1. ordered ZrBr1.5Cl0.5I2 [P1]: HSE06+D3 mean shortest distance from Cl to any other atom 2.323 Å
2. Cs2KMoBr3Cl3 [Fmm2]: HSE06 mean shortest distance from Cl to any other atom 2.444 Å
3. OsHCl6 [C2/m]: HSE06+D3 mean shortest distance from Cl to any other atom 2.029 Å
4. Tl2SnF2Br2Cl2 [C2/m]: r²SCAN+rVV10 mean shortest distance from Cl to any other atom 2.441 Å, mean shortest distance from Br to any other atom 2.595 Å
5. ordered MoOBr1.5Cl2.5 [P1]: r²SCAN+rVV10 mean shortest distance from Cl to any other atom 2.301 Å
6. RbCaVI2Cl4 [C2]: r2SCAN mean shortest distance from Cl to any other atom 2.373 Å, mean shortest distance from I to any other atom 2.858 Å
7. Cs2AgCoI5Cl [Cm]: HSE06 mean shortest distance from Cl to any other atom 2.281 Å, mean shortest distance from I to any other atom 2.644 Å
8. MoOBr3Cl [P1]: r²SCAN+rVV10 mean shortest distance from Cl to any other atom 2.303 Å